Computed values

crystal, method, valence band offset Ev(film) − Ev(substrate) [eV], conduction band offset Ec(film) − Ec(substrate) [eV]
rhombohedral Al4C3(0001)/cubic CrN(100), r²SCAN+rVV10 with HSE06 band edges, -0.33, 0.20